Calculated properties

- zinc sulfide (F$\bar{4}$3m, no. 216), 1/6[11$\bar{2}$](111) slip, glide-set plane neighbouring an intrinsic fault, as for twin growth: r2SCAN Burgers vector magnitude of the slip 2.201 angstrom